transition-state theory on optB88-vdW//r2SCAN+rVV10 run on bare ruthenium(0001), tetrakis(dimethylamido)hafnium adsorbed on a full inhibitor layer of hexanethiol (bound by HexSH → C6H13S* + ½ H2; 5.7 per nm²), surface cell area 1.57 nm² (remark: not checked against measurements; with estimated vibrations) finished: base-10 logarithm of the rate constant for desorption of the intact molecule in s⁻¹ at 150 °C = 12.4
transition-state theory on rev-vdW-DF2//r2SCAN+rVV10 run on amorphous SiO2 film surface with an areal OH density of 4.1/nm², tricarbonyl(2,3-dimethylbutadiene)ruthenium adsorbed on a full inhibitor layer of acetic acid (bound by AcOH + OH* → C2H3O2* + H2O; 3.4 per nm²), less one molecule per cell,, surface cell area 1.45 nm² (remark: not checked against measurements; one patch of a glass that a learned potential made; the slab has a lower form; with estimated vibrations) finished: base-10 logarithm of the rate constant for desorption of the intact molecule in s⁻¹ at 150 °C = 12.0